Calculated properties

HSE06 on r²SCAN geometries run on InGaZnO4 quenched into the amorphous state at 3 K ps⁻¹, O atom (bonded to 1 Ga and 3 Zn; 3.59 Å from the defect) at interstitial H (charge -1; as H on metal; nearest metals Ga at 1.6 Å, Zn at 2.0 Å, Ga at 2.7 Å, Ga at 2.8 Å and Zn at 3.0 Å) (remark: such values missed their lab check; a learned potential made the glass; usually not the lowest form at this charge) finished: quadrupole coupling C_Q of ¹⁷O = 3.40 MHz